rev-vdW-DF2 predicts that SiICH$_3$ adsorbed on the (10-12) facet of NbSi$_2$ with Si as the terminating layer (remark: some starts fell apart, so it may be short-lived) has a Si–I bond length in the adsorbate of 2.90 angstrom.